First-principles data

According to r²SCAN, a Zn atom (bonded to 4 O; 2.78 Å from the defect) at interstitial H (charge -1; as H on metal; nearest metals Zn at 1.7 Å, In at 1.8 Å, Zn at 2.8 Å, Ga at 3.1 Å and In at 3.2 Å) in amorphous oxide with a metal composition of In:Ga:Zn = 3:1:1 (remark: not checked against measurements; a learned potential made the glass; usually not the lowest form at this charge; without the cell's charged background, about 0.2 eV higher per unit of positive charge; with the core hole its sign may differ) has an initial-state ΔBE(Zn 1s) vs. the Zn mean in the defect-free film of 0.21 eV and a ΔEB(Zn 1s, initial state) with respect to the same site in the defect-free cell of 0.09 eV.